Within revPBE, cadmium gold phosphide (CdAuP3) in C2/m (remark: doubtful: it includes the strain energy of another functional's geometry) is found to have a formation enthalpy of 0.0 eV atom⁻¹. Si2ZrTiO8 in Pmm2 was studied in GGA-PBEsol (remark: doubtful: it includes the strain energy of another functional's geometry), where its formation enthalpy equals -2.9 eV atom⁻¹. K4ZnPAs in R3m was studied in MACE-MPA-0 (machine-learned potential), where its formation enthalpy equals -0.4 eV atom⁻¹. Within DFT-LDA, MoSeTe in P3m1 (remark: doubtful: it includes the strain energy of another functional's geometry) is found to have a formation enthalpy of -0.5 eV atom⁻¹. Within GGA-PBEsol, In5GaSb3As3 in Cm is found to have a formation enthalpy of -0.1 eV atom⁻¹. Within DFT-LDA, rutile HfO2 in P42/mnm (remark: doubtful: it includes the strain energy of another functional's geometry) is found to have a formation enthalpy of -3.8 eV atom⁻¹. Experimentally, HfO2 (hafnia) has a formation enthalpy of -1113 kJ/mol, or -3.8457 eV/atom (298.15 K). Fe2PBr in P4mm was studied in DFT-LDA (remark: doubtful: it includes the strain energy of another functional's geometry), where its formation enthalpy equals -0.1 eV atom⁻¹. Within GGA-PBEsol, Ni2AgTe4 in Fd-3m (remark: doubtful) is found to have a formation enthalpy of -0.1 eV atom⁻¹.